Calculated properties

## spinel Er2MgSe4, (3 1 0) face
the study of adsorption in HSE06 (starting from r²SCAN+rVV10's structures) results
remark: at this coverage
HSE06 adsorption energy of H: 1.32 eV

## SrFe31 (Fm-3m)
DFT-r2SCAN results
volume per atom: 12 Å³ per atom